DFT results

rev-vdW-DF2 with spin-orbit coupling run on 3-layer stack of BN in Ab Bc Ab stacking, stacking read from the bottom up, capitals denote anions, doped in a symmetric double-gate geometry, carrier temperature 300 K, ions clamped, steps taken as upper minus lower vacuum after extrapolating each to halfway between the outermost atomic planes (remark: the same calculation in r2SCAN+rVV10 missed its lab check) finished: Δφ (3×10¹³ holes/cm²) = 0.0 mV, Δφ (1×10¹³ holes/cm²) = 0.0 mV, Δφ (0.3×10¹³ holes/cm²) = 0.0 mV, electrostatic potential step Δφ in the undoped limit = 0.0 mV
a mean-field microkinetic model on RPBE//rev-vdW-DF2 (worse than guessing on published processes) run on thermal ALD of IrAl on Al/Ir-terminated IrAl(110) from Ir(EtCp)(cod), then Al(CH3CH(CH2)CH3)3, doses: 10 Pa for 2 s then 100 Pa for 10 s, with 5 s purges, cod: 1,5-cyclooctadiene (remark: this model missed its lab check; the model has no sink for the precursor's carbon, so any that stays limits growth; no growth of IrAl; that may be false, as this functional puts deposition too far uphill) finished: net growth per cycle of aluminum at a deposition temperature of 400 °C = 0.00 atoms/nm², net growth per cycle of iridium at a deposition temperature of 400 °C = 0.00 atoms/nm²